Relaxed structures from a DFT study of Y on Al's site in InAl3P4 (P-43m)

They can include metastable forms and reference structures, such as a clean host or a free molecule. Learned potentials proposed many of the starting structures, and made any amorphous part.

A periodic cell (Al17In6P24Y), relaxed in DD-RSH-CAM:
48
Lattice="-5.5794 -5.5794 5.5794 -5.5794 5.5794 5.5794 -5.5794 0 -11.1589" pbc="T T T"
P -9.737 -1.509 -6.999
P -7.214 1.295 -6.9
Al -8.309 -2.809 -5.606
In -5.565 -0.043 -5.557
Al -8.436 2.769 -5.548
P -9.535 -4.275 -4.249
P -7.029 -1.473 -4.098
P -9.731 1.444 -4.088
Y -11.166 -2.764 -2.782
Al -5.576 -2.791 -2.766
Al -2.791 -0.011 -2.791
Al -8.296 0.059 -2.78
Al -11.163 2.793 -2.789
P -7.029 -4.135 -1.453
P -4.122 -1.455 -1.451
P -12.594 1.444 -1.486
P -6.984 1.505 -1.459
P -9.689 4.119 -1.473
P -9.496 -1.31 -1.309
In -11.146 0.034 0.027
In -5.587 -0.006 -0.004
Al -8.361 2.798 -0.01
Al -8.294 -2.788 0.052
P -9.679 -4.136 1.441
P -12.585 -1.505 1.416
P -7.036 4.128 1.449
P -1.47 -1.455 1.47
P -7.013 -1.436 1.503
P -4.133 1.443 1.454
P -9.694 1.492 1.471
Al -11.127 -2.79 2.751
Al -5.615 -2.793 2.827
Al -13.877 -0.059 2.776
Al -2.866 -0.062 2.803
Al -8.37 0.023 2.789
Al -5.587 2.789 2.766
P -7.064 -4.137 4.138
P -9.724 -1.439 4.075
P -7.047 1.492 4.109
P -4.131 4.105 4.098
Al -8.446 -2.789 5.529
In -5.59 0.034 5.549
In -11.151 -0.006 5.577
Al -8.378 2.798 5.59
In -5.593 5.542 5.554
P -7.241 -1.308 6.886
P -9.757 1.503 7.037
Al -8.444 0.059 8.359

A periodic cell (Al17In6P24Y, charge -1, net moment 1 μB), relaxed in DD-RSH-CAM with forces of up to 0.15 eV/Å left:
48
Lattice="-5.5794 -5.5794 5.5794 -5.5794 5.5794 5.5794 -5.5794 0 -11.1589" pbc="T T T"
P -9.736 -1.514 -6.999
P -7.224 1.303 -6.907
Al -8.308 -2.806 -5.598
In -5.567 -0.039 -5.566
Al -8.436 2.775 -5.556
P -9.524 -4.249 -4.218
P -7.024 -1.477 -4.095
P -9.728 1.45 -4.086
Y -11.195 -2.77 -2.786
Al -5.571 -2.789 -2.762
Al -2.792 -0.01 -2.794
Al -8.298 0.05 -2.784
Al -11.166 2.792 -2.792
P -7.03 -4.131 -1.453
P -12.591 1.449 -1.485
P -6.988 1.509 -1.462
P -9.691 4.121 -1.476
P -4.116 -1.453 -1.445
P -9.496 -1.341 -1.342
Al -8.293 -2.782 0.049
In -11.146 0.003 -0.001
In -5.592 -0.003 -0.003
Al -8.366 2.8 -0.012
P -9.678 -4.134 1.438
P -12.585 -1.513 1.416
P -7.037 4.13 1.444
P -1.469 -1.452 1.467
P -7.015 -1.432 1.51
P -4.131 1.445 1.454
P -9.709 1.485 1.458
Al -11.127 -2.788 2.754
Al -5.617 -2.794 2.828
Al -13.871 -0.063 2.778
Al -2.863 -0.06 2.801
Al -8.373 0.035 2.787
Al -5.587 2.787 2.765
P -7.064 -4.141 4.138
P -9.722 -1.438 4.071
P -7.037 1.484 4.113
P -4.139 4.111 4.099
Al -8.44 -2.793 5.532
In -11.146 -0.002 5.574
In -5.584 0.022 5.568
Al -8.371 2.789 5.594
In -5.58 5.566 5.579
P -7.251 -1.313 6.897
P -9.758 1.507 7.042
Al -8.44 0.063 8.365

A periodic cell (Al17In6P24Y, charge +2), relaxed in DD-RSH-CAM with forces of up to 0.14 eV/Å left:
48
Lattice="-5.5794 -5.5794 5.5794 -5.5794 5.5794 5.5794 -5.5794 0 -11.1589" pbc="T T T"
P -7.056 -1.485 -9.624
P -7.363 1.153 -6.752
In -5.443 -0.011 -5.638
Al -8.372 -2.723 -5.427
Al -8.548 2.688 -5.428
P -6.85 -1.466 -4.167
P -9.82 1.367 -3.994
P -9.661 -3.49 -3.457
Al -8.195 0.009 -2.91
Al -2.792 -0.011 -2.849
Al -11.198 2.766 -2.696
Y -11.881 -2.332 -2.287
P -9.305 -1.75 -1.739
P -15.225 -1.476 -1.463
P -4.064 -1.474 -1.496
P -6.975 1.455 -1.517
P -9.629 4.12 -1.541
P -12.683 1.418 -1.392
In -5.543 -0.023 -0.062
Al -8.291 2.802 -0.079
Al -8.167 -2.898 0.016
In -11.108 0.007 0.007
P -9.658 -4.091 1.403
P -12.671 -1.443 1.372
P -7.001 -1.425 1.434
P -9.601 1.433 1.37
P -4.134 1.423 1.45
P -7.011 4.124 1.423
Al -11.171 -2.774 2.692
Al -5.586 2.781 2.747
Al -5.635 -2.782 2.789
Al -2.924 -0.094 2.82
Al -8.325 -0.004 2.768
Al -13.913 0.13 2.839
Al -11.066 2.743 2.766
P -9.706 -1.492 3.994
P -7.076 -4.117 4.107
P -12.429 1.386 4.139
P -7.017 1.481 4.091
P -4.172 -1.577 4.171
In -5.79 5.384 5.417
Al -8.491 -2.816 5.505
In -5.577 0.003 5.523
In -11.04 -0.096 5.576
Al -8.353 2.779 5.562
P -7.356 -1.233 6.769
P -9.784 1.547 7.002
Al -8.498 0.137 8.302

A periodic cell (Al17In6P24Y, charge +4), relaxed in DD-RSH-CAM:
48
Lattice="-5.5794 -5.5794 5.5794 -5.5794 5.5794 5.5794 -5.5794 0 -11.1589" pbc="T T T"
P -7.456 1.015 -6.626
Al -8.51 -2.468 -5.475
In -5.48 -0.053 -5.538
Al -8.652 2.548 -5.265
P -12.372 -1.435 -4.251
P -6.933 -1.491 -4.065
P -12.591 4.086 -4.088
P -9.927 1.302 -3.878
P -10.444 -2.595 -3.549
Al -2.738 -0.071 -2.852
Al -8.192 0.075 -2.825
Al -11.287 2.751 -2.644
P -9.593 -1.467 -1.695
Y -12.268 -2.187 -1.62
P -15.122 -1.549 -1.464
P -4.069 -1.49 -1.508
P -6.918 1.509 -1.492
P -9.697 4.044 -1.457
P -12.798 1.498 -1.263
Al -8.318 -2.891 -0.131
In -5.503 -0.016 -0.072
In -11.056 0.182 0.005
Al -8.256 2.774 -0.016
P -12.478 -1.614 1.291
P -6.998 -1.513 1.297
P -9.587 -4.155 1.391
P -4.048 1.44 1.394
P -6.942 4.125 1.407
P -9.544 1.432 1.454
Al -5.599 -2.877 2.653
Al -8.237 -0.082 2.728
Al -2.864 -0.072 2.74
Al -5.503 2.765 2.686
Al -10.977 -2.85 2.758
Al -11.06 2.718 2.763
Al -13.602 -0.426 2.973
P -4.223 -1.523 3.991
P -12.567 1.365 3.995
P -7.001 1.509 4.004
P -6.978 -4.174 4.06
P -9.551 -1.496 4.088
In -5.502 0.118 5.377
In -5.707 5.333 5.377
Al -8.263 -2.863 5.549
In -11.069 -0.078 5.49
Al -8.313 2.781 5.508
P -9.654 1.429 6.922
Al -8.363 0.125 8.339

A periodic cell (Al17In6P24Y, charge -2), relaxed in DD-RSH-CAM with forces of up to 0.13 eV/Å left:
48
Lattice="-5.5794 -5.5794 5.5794 -5.5794 5.5794 5.5794 -5.5794 0 -11.1589" pbc="T T T"
P -7.236 1.284 -6.872
Al -8.307 -2.807 -5.595
In -5.548 -0.054 -5.561
Al -8.45 2.778 -5.557
In -11.149 -5.539 -5.541
P -9.503 -4.217 -4.176
P -7.019 -1.481 -4.095
P -9.727 1.45 -4.074
Y -11.272 -2.778 -2.8
Al -5.56 -2.782 -2.766
Al -8.292 0.032 -2.78
Al -2.792 -0.011 -2.808
Al -11.18 2.785 -2.798
P -7.019 -4.124 -1.454
P -12.589 1.445 -1.475
P -6.992 1.508 -1.462
P -9.69 4.115 -1.491
P -4.103 -1.455 -1.446
P -9.495 -1.39 -1.377
In -11.136 -0.043 -0.029
In -5.592 -0.007 -0.011
Al -8.365 2.813 -0.014
Al -8.277 -2.771 0.052
P -9.676 -4.121 1.437
P -12.589 -1.522 1.412
P -9.718 1.478 1.435
P -7.031 4.125 1.446
P -7.008 -1.423 1.519
P -1.465 -1.445 1.461
P -4.133 1.44 1.453
Al -11.13 -2.778 2.759
Al -5.618 -2.802 2.831
Al -13.85 -0.069 2.785
Al -2.854 -0.052 2.8
Al -8.386 0.037 2.775
Al -5.581 2.781 2.773
P -7.066 -4.148 4.135
P -9.717 -1.443 4.075
P -7.045 1.48 4.106
P -4.153 4.132 4.114
P -4.159 -1.513 4.159
Al -8.43 -2.81 5.538
In -11.144 -0.007 5.571
In -5.576 0.042 5.564
Al -8.363 2.777 5.601
P -7.276 -1.275 6.872
P -9.766 1.51 7.039
Al -8.444 0.083 8.373

A periodic cell (Al17In6P24Y, charge +3, net moment 1 μB), relaxed in DD-RSH-CAM:
48
Lattice="-5.5794 -5.5794 5.5794 -5.5794 5.5794 5.5794 -5.5794 0 -11.1589" pbc="T T T"
P -9.722 -1.559 -7.01
P -7.366 1.082 -6.616
In -5.393 -0.058 -5.545
Al -8.381 -2.713 -5.416
Al -8.524 2.735 -5.369
P -6.879 -1.483 -4.117
P -12.592 4.1 -4.061
P -9.803 1.377 -3.972
P -9.722 -3.538 -3.504
Al -8.247 -0.043 -2.857
Al -2.759 -0.01 -2.839
Al -5.593 2.78 -2.847
Al -11.186 2.782 -2.679
Y -12.089 -2.509 -2.499
P -9.494 -1.83 -1.81
P -15.181 -1.485 -1.464
P -4.046 -1.474 -1.503
P -6.986 1.42 -1.497
P -9.623 4.111 -1.507
P -12.681 1.459 -1.371
In -5.507 -0.023 -0.058
Al -8.286 2.777 -0.06
Al -8.232 -2.871 -0.029
In -11.171 -0.027 -0.006
P -9.638 -4.077 1.44
P -12.667 -1.433 1.443
P -7.011 -1.424 1.394
P -9.623 1.399 1.351
P -6.997 4.119 1.424
P -4.07 1.443 1.462
Al -5.629 -2.759 2.75
Al -8.32 -0.007 2.743
Al -5.556 2.796 2.736
Al -2.867 -0.096 2.805
Al -11.056 2.724 2.771
Al -13.931 0.127 2.869
P -9.694 -1.474 4.011
P -7.02 -4.107 4.105
P -12.454 1.41 4.143
P -7.011 1.496 4.058
In -5.725 5.413 5.433
Al -8.457 -2.823 5.478
In -5.499 0.074 5.471
In -11.061 -0.074 5.571
Al -8.328 2.793 5.55
P -7.397 -1.058 6.657
P -9.759 1.553 6.987
Al -8.498 0.196 8.364
